AlLa3O (Pm-3m)
functional: r2SCAN+rVV10
scattering efficiency of the most intense Raman band: 0 ×10⁻⁹ per cm per sr
Raman scattering efficiency dS/dΩ summed over all modes: 0 ×10⁻⁹ per cm per sr

LiBF4 (lithium borofluoride) (P3_121)
functional: r2SCAN
refractive index n⊥ for polarisation normal to c: 1.296
refractive index for light polarized along the c axis: 1.299

ZnAl2Te4 (zinc aluminum telluride) (P-42m)
functional: r2SCAN
powder d_eff: 31.5 pm/V
max. d_SHG (all polarizations parallel): 43.0 pm/V
Miller's rule coefficient Δ: 0.119 pm/V

Cu2BeSnS4 (I-42m), electrons
functional: HSE06+SOC
Seebeck coefficient S at T = 300 K and doping concentration 1e+18 cm⁻³: -323 uV/K
Seebeck coefficient S at T = 300 K and doping concentration 1e+19 cm⁻³: -149 uV/K
Seebeck coefficient S at T = 300 K and doping concentration 1e+20 cm⁻³: -88 uV/K
Seebeck coefficient S at T = 300 K and doping concentration 1e+21 cm⁻³: -28 uV/K

SrZnO2 (strontium zincate) (P3_121), holes in the valence band
functional: HSE06+SOC
Seebeck coefficient S at T = 900 K and doping concentration 1e+18 cm⁻³: 875 uV/K
Seebeck coefficient S at T = 900 K and doping concentration 1e+19 cm⁻³: 677 uV/K
Seebeck coefficient S at T = 900 K and doping concentration 1e+20 cm⁻³: 479 uV/K
Seebeck coefficient S at T = 900 K and doping concentration 1e+21 cm⁻³: 281 uV/K

ordered BaTe0.2Se0.8 (Immm)
functional: r2SCAN+rVV10
phonon contribution to the Helmholtz free energy (T = 50 K): 16 meV per atom
phonon contribution to the Helmholtz free energy (T = 100 K): 9 meV per atom
phonon contribution to the Helmholtz free energy (T = 200 K): -22 meV per atom
phonon contribution to the Helmholtz free energy (T = 298 K): -64 meV per atom
phonon contribution to the Helmholtz free energy (T = 600 K): -239 meV per atom
phonon contribution to the Helmholtz free energy (T = 1000 K): -531 meV per atom

NaH3Se2O6 (sodium trihydrogen selenite) (P2_1/c)
functional: r2SCAN
remark: has imaginary modes; without LO-TO splitting
highest optical phonon frequency at Γ: 2759 cm^-1

VSnCa2O6 (P2_1/c)
functional: r2SCAN+U and HSE06
total (electronic + ionic) dielectric constant: 24.4